{"formula": "β-H2CdO2", "case": "In_{Cd}, at a (0001) biaxial strain of +1% (ordered structure's axes), site fraction 1/6", "xc": "LDA", "ΔE_sub [eV]": -0.3}
{"formula": "tetragonal ThTc2Si2", "sg": "I4/mmm, no. 139", "case": "Y_{Th}, at a (001) biaxial strain of +1.6% (ordered structure's axes), site fraction 1/5", "xc": "r²SCAN", "ΔE_sub [eV]": 0.3}